Calculated properties

A15 Mo<sub>3</sub>Al, Ge on the Al site (Ge<sub>Al</sub>), site fraction 1/8 by PET-OMat-S (machine-learned potential) -> substitution energy 0.00 eV
nickel titanium chloride (NiTiCl<sub>6</sub>) (space group R3), 2D form, number of layers: 1 by GGA-PBEsol -> highest spin moment of any atom 1.389 Bohr magnetons